* Zr3Ta3Al2C4 in P3m1, neutral Zr vacancy (site 1 of 3), 36-atom cell: r2SCAN+SOC DOS near EF (about ±0.4 eV) 0.306 states/eV per atom
* YIrGe in Pnma: DFT-r2SCAN DOS near EF (about ±0.4 eV) 0.369 states/eV per atom